crystal & space group & functional & result \\
\hline
potassium zinc gallium selenide KZn₂GaSe₄ & #82 & evGW0@PBEsol & computed band gap 1.62 eV \\
MgTlInSnS₄ & #23 & r2SCAN+rVV10 & formation energy from the elements -0.78 eV/atom \\